First-principles data

| formula | symmetry | system | method | remark | p-orbital spin population in the atom's PAW sphere [electrons] |
|---|---|---|---|---|---|
| monoclinic HfO2 | P21/c | La on Hf's site next to Nb on Hf's site, charge +1, spin 1/2, about C1 symmetry, nucleus: O with 1 O at 2.09 Å and 4 Hf at 2.20 to 2.50 Å, with the most spin | DFT-HSE06 | - | 0.407 |
| ordered Hf0.5Zr0.5O2 | Pc | La-F pair (La_Hf–F_O), polar orthorhombic phase, Hf and Zr in alternate (001) planes, charge +1, spin 1/2, on the O site with 1 Hf and 2 Zr at a mean 2.11 Å, about C1 symmetry, nucleus: O with 2 Hf at 2.03 to 2.15 Å and 1 Zr at 2.16 Å, 4.55 Å from the atom with the most spin | DFT-HSE06 | a lower, rearranged state exists | 0.018 |
| zircon-type ZrSiO4 | - | vacancy-P pair (V_O–P_Si), charge 0, spin 1/2, about Cs symmetry, nucleus: O with 1 P at 1.63 Å and 2 Zr at 2.16 to 2.25 Å, 4.31 Å from the atom with the most spin, mean of 2 alike | DFT-HSE06 | - | 0.014 |
| tetragonal strontium titanium trioxide | - | H-Al pair (H_i–Al_Ti), charge +1, spin 1/2, about C1 symmetry, nucleus: O with 1 Al at 1.89 Å, 1 Ti at 2.17 Å and 2 Sr at 2.67 to 2.81 Å, with the most spin | DFT-HSE06 | some of the distortion may be the host's own | 0.437 |
| rutile tin(IV) oxide | P4_2/mnm | Hg substitutional on Sn (Hg_Sn), charge -1, spin 1/2, about C2h symmetry, nucleus: O with 2 Sn at 2.03 Å and 1 Hg at 2.18 Å, 2.18 Å from the atom with the most spin, mean of 2 alike | DFT-HSE06 | - | 0.151 |
| wurtzite AlN | P63mc | Zn on Al's site next to Zn on Al's site, charge -1, spin 1/2, about Cs symmetry, nucleus: N with 2 Al at 1.86 Å and 2 Zn at 2.03 to 2.10 Å, with the most spin | DFT-HSE06 | - | 0.392 |
| theta-aluminum(III) oxide | - | vacancy-N pair (V_O–N_O), charge 0, spin 1/2, on the O site with 3 Al at a mean 1.83 Å and the O site with 4 Al at a mean 1.93 Å, about Cs symmetry, nucleus: O with 3 Al at 1.76 to 1.89 Å, 3.43 Å from the atom with the most spin, mean of 2 alike | DFT-HSE06 | this charge is never the stable one | 0.009 |
| zircon-type hafnium(IV) silicate | - | Y-Si pair (Y_Hf–Si_Hf), charge -2, spin 1/2, about C1 symmetry, nucleus: O with 2 Si at 1.65 to 1.75 Å and 1 Hf at 2.31 Å, 1.75 Å from the atom with the most spin | DFT-HSE06 | - | 0.032 |
| alpha-gallium mononitride | - | F-Li pair (F_i–Li_Ga), charge -2, spin 1/2, about Cs symmetry, nucleus: N with 3 Ga at 1.88 to 1.93 Å, with the most spin | DFT-HSE06 | - | 0.547 |
| B1 magnesium monoxide | - | B-Al pair (B_Mg–Al_Mg), charge +1, spin 1/2, about Cs symmetry, nucleus: O with 5 Mg at 1.96 to 2.05 Å, 2.76 Å from the atom with the most spin | DFT-HSE06 | - | 0.020 |
| h-boron nitride | - | B-site vacancy (V_B), at the measured lattice, charge 0, spin 1/2, about C2v symmetry, nucleus: N with 2 B at 1.41 Å, 2.76 Å from the atom with the most spin | DFT-HSE06 | may be spin-contaminated | -0.510 |
| tetragonal germanium(IV) oxide | - | Tc substitutional on Ge (Tc_Ge), charge +1, spin 1, about C2h symmetry, nucleus: O with 1 Tc at 1.91 Å and 2 Ge at 1.91 Å, 1.91 Å from the atom with the most spin, mean of 2 alike | DFT-HSE06 | the ground state is unsure | -0.016 |